Ga-on-Al substitutional defect near the amorphous Al₂O₃/amorphous InGaZn₄O₇ heterointerface, 4-coordinated site (all O) in amorphous InGaZn₄O₇, 0.0 Å away from interface 2 by r²SCAN (remark: one site in one model; shallow levels aren't counted) -> most stable charge state over the full EF range of the a-InGaZn₄O₇ bandgap 0.00 e
interstitial Ga near the interface of amorphous HfO2 on amorphous InGaZn4O7, 4.0 Å into the amorphous InGaZn4O7 from interface 2, bonded to 5 O at charge +3 by HISS (remark: one site in one model; shallow levels aren't counted; includes a wider rearrangement of the stack) -> most stable charge state over the full EF range of the a-InGaZn₄O₇ bandgap 3 e